DFT results

When hexagonal Sc3RhAl3Si2 (P-62m) is calculated with DFT-r2SCAN (remark: metallic, and in good metals electrons carry most of the heat), the Wiedemann–Franz estimate of κe at T = 300 K is 18 W m⁻¹ K⁻¹, the B/G is 1.35, the longitudinal acoustic velocity is 7.59 km/s, the shear-wave speed cs is 4.63 km/s, the mean sound velocity vm is 5.12 km/s, the Debye temperature (ΘD) is 593 K and the minimum phonon thermal conductivity is 1.4 W m⁻¹ K⁻¹.

We ran DFT-r2SCAN on hexagonal Y3CoAl3Si2 (P-62m) (remark: metallic, and in good metals electrons carry most of the heat) and found that its Wiedemann–Franz estimate of κe at T = 300 K is 21 W m⁻¹ K⁻¹, its B/G is 1.28, its longitudinal acoustic velocity is 6.73 km/s, its shear-wave speed cs is 4.16 km/s, its mean sound velocity vm is 4.59 km/s, its Debye temperature (ΘD) is 514 K and its minimum phonon thermal conductivity is 1.2 W m⁻¹ K⁻¹.

When orthorhombic CaAuAl (Pnma) is calculated with DFT-r2SCAN (remark: metallic, and in good metals electrons carry most of the heat), the Wiedemann–Franz estimate of κe at T = 300 K is 38 W m⁻¹ K⁻¹, the B/G is 2.32, the longitudinal acoustic velocity is 4.13 km/s, the shear-wave speed cs is 2.16 km/s, the mean sound velocity vm is 2.41 km/s, the Debye temperature (ΘD) is 259 K and the minimum phonon thermal conductivity is 0.61 W m⁻¹ K⁻¹.

When hexagonal Ni3InSn2 (P6/mmm) is calculated with DFT-r2SCAN (remark: metallic, and in good metals electrons carry most of the heat), the Wiedemann–Franz estimate of κe at T = 300 K is 88 W m⁻¹ K⁻¹, the B/G is 2.11, the longitudinal acoustic velocity is 4.87 km/s, the shear-wave speed cs is 2.62 km/s, the mean sound velocity vm is 2.93 km/s, the Debye temperature (ΘD) is 339 K and the minimum phonon thermal conductivity is 0.85 W m⁻¹ K⁻¹.

We ran DFT-r2SCAN on orthorhombic SrPd2In5 (Immm) (remark: metallic, and in good metals electrons carry most of the heat) and found that its Wiedemann–Franz estimate of κe at T = 300 K is 48 W m⁻¹ K⁻¹, its B/G is 2.25, its longitudinal acoustic velocity is 3.69 km/s, its shear-wave speed cs is 1.95 km/s, its mean sound velocity vm is 2.18 km/s, its Debye temperature (ΘD) is 226 K and its minimum phonon thermal conductivity is 0.51 W m⁻¹ K⁻¹.

When hexagonal Co5Ni (P-62m) is calculated with DFT-r2SCAN (remark: metallic, and in good metals electrons carry most of the heat), the electronic contribution to the thermal conductivity (WF law, PBEsol, 300 K) is 280 W m⁻¹ K⁻¹, the B/G is 2.60, the longitudinal acoustic velocity is 6.13 km/s, the shear-wave speed cs is 3.09 km/s, the mean sound velocity vm is 3.47 km/s, the Debye temperature (ΘD) is 470 K and the minimum phonon thermal conductivity is 1.4 W m⁻¹ K⁻¹.

When Cu3Au-type CrPt3 is calculated with DFT-r2SCAN (remark: metallic, and in good metals electrons carry most of the heat), the electronic contribution to the thermal conductivity (WF law, PBEsol, 300 K) is 25 W m⁻¹ K⁻¹, the B/G is 2.63, the longitudinal acoustic velocity is 4.47 km/s, the shear-wave speed cs is 2.25 km/s, the mean sound velocity vm is 2.52 km/s, the Debye temperature (ΘD) is 305 K and the minimum phonon thermal conductivity is 0.83 W m⁻¹ K⁻¹.

When Ti2SiSb3 (P-4m2) is calculated with DFT-r2SCAN (remark: metallic, and in good metals electrons carry most of the heat), the Wiedemann–Franz estimate of κe at T = 300 K is 19 W m⁻¹ K⁻¹, the B/G is 1.44, the longitudinal acoustic velocity is 5.38 km/s, the shear-wave speed cs is 3.23 km/s, the mean sound velocity vm is 3.58 km/s, the Debye temperature (ΘD) is 393 K and the minimum phonon thermal conductivity is 0.90 W m⁻¹ K⁻¹.

When HfTiZnIn (P4mm) is calculated with DFT-r2SCAN (remark: metallic, and in good metals electrons carry most of the heat), the Wiedemann–Franz estimate of κe at T = 300 K is 15 W m⁻¹ K⁻¹, the B/G is 1.78, the longitudinal acoustic velocity is 4.52 km/s, the shear-wave speed cs is 2.56 km/s, the mean sound velocity vm is 2.85 km/s, the Debye temperature (ΘD) is 321 K and the minimum phonon thermal conductivity is 0.77 W m⁻¹ K⁻¹.

We ran DFT-r2SCAN on Sc4RhGa12 (Im-3m) (remark: metallic, and in good metals electrons carry most of the heat) and found that its Wiedemann–Franz estimate of κe at T = 300 K is 32 W m⁻¹ K⁻¹, its B/G is 1.79, its longitudinal acoustic velocity is 5.10 km/s, its shear-wave speed cs is 2.89 km/s, its mean sound velocity vm is 3.21 km/s, its Debye temperature (ΘD) is 373 K and its minimum phonon thermal conductivity is 0.92 W m⁻¹ K⁻¹.

We ran DFT-r2SCAN on trigonal NbMoGaC (P-3m1) (remark: metallic, and in good metals electrons carry most of the heat) and found that its electronic contribution to the thermal conductivity (WF law, PBEsol, 300 K) is 25 W m⁻¹ K⁻¹, its B/G is 1.87, its longitudinal acoustic velocity is 6.43 km/s, its shear-wave speed cs is 3.59 km/s, its mean sound velocity vm is 4.00 km/s, its Debye temperature (ΘD) is 496 K and its minimum phonon thermal conductivity is 1.3 W m⁻¹ K⁻¹.

When cubic Ta3W5 (Im-3m) is calculated with DFT-r2SCAN (remark: metallic, and in good metals electrons carry most of the heat), the Wiedemann–Franz estimate of κe at T = 300 K is 180 W m⁻¹ K⁻¹, the B/G is 2.69, the longitudinal acoustic velocity is 4.74 km/s, the shear-wave speed cs is 2.36 km/s, the mean sound velocity vm is 2.65 km/s, the Debye temperature (ΘD) is 310 K and the minimum phonon thermal conductivity is 0.81 W m⁻¹ K⁻¹.

When monoclinic Ca2Pt2Ga (C2/c) is calculated with DFT-r2SCAN (remark: metallic, and in good metals electrons carry most of the heat), the Wiedemann–Franz estimate of κe at T = 300 K is 18 W m⁻¹ K⁻¹, the B/G is 2.24, the longitudinal acoustic velocity is 3.97 km/s, the shear-wave speed cs is 2.10 km/s, the mean sound velocity vm is 2.35 km/s, the Debye temperature (ΘD) is 253 K and the minimum phonon thermal conductivity is 0.59 W m⁻¹ K⁻¹.

When tetragonal LaRh2Ge2 (I4/mmm) is calculated with DFT-r2SCAN (remark: metallic, and in good metals electrons carry most of the heat), the Wiedemann–Franz estimate of κe at T = 300 K is 33 W m⁻¹ K⁻¹, the B/G is 1.80, the longitudinal acoustic velocity is 4.99 km/s, the shear-wave speed cs is 2.82 km/s, the mean sound velocity vm is 3.14 km/s, the Debye temperature (ΘD) is 352 K and the minimum phonon thermal conductivity is 0.84 W m⁻¹ K⁻¹.

We ran DFT-r2SCAN on orthorhombic Sr2PdGe (Amm2) (remark: metallic, and in good metals electrons carry most of the heat) and found that its Wiedemann–Franz estimate of κe at T = 300 K is 10 W m⁻¹ K⁻¹, its B/G is 2.67, its longitudinal acoustic velocity is 3.45 km/s, its shear-wave speed cs is 1.72 km/s, its mean sound velocity vm is 1.93 km/s, its Debye temperature (ΘD) is 187 K and its minimum phonon thermal conductivity is 0.41 W m⁻¹ K⁻¹.

We ran DFT-r2SCAN on Zr3CoNiIrAl3 (P-6) (remark: metallic, and in good metals electrons carry most of the heat) and found that its Wiedemann–Franz estimate of κe at T = 300 K is 19 W m⁻¹ K⁻¹, its B/G is 2.34, its longitudinal acoustic velocity is 5.65 km/s, its shear-wave speed cs is 2.95 km/s, its mean sound velocity vm is 3.30 km/s, its Debye temperature (ΘD) is 387 K and its minimum phonon thermal conductivity is 1.0 W m⁻¹ K⁻¹.